Crystal & Space group & Theory & Result \\
\hline
ZnMnGa4S8 & C2, monoclinic & r2SCAN shifted to the HSE06 gap & long-wavelength limit of the optical refractive index n_∞ 2.31; electronic dielectric constant 5.32; n at 589 nm 2.40; optical anisotropy Δn in the long-wavelength limit 0.006; double refraction for 589 nm light 0.007; Abbe number 18 \\
BaGaAs & P3m1, trigonal & r2SCAN+rVV10 & ΔE_f -0.89 eV/atom \\
Y4RhAl & F-43m, cubic & DFT-r2SCAN & volume-normalized absorption cross section of a small nanosphere in water (400–700 nm) 16 μm²/μm³; volume-normalized absorption cross section of a small nanosphere in water (700–1350 nm) 6.0 μm²/μm³ \\
C14H14BrNO4 & P21 & DFT-HSE06 & theoretical minimum direct band gap 3.47 eV; theoretical E_g (with SOC) 3.45 eV \\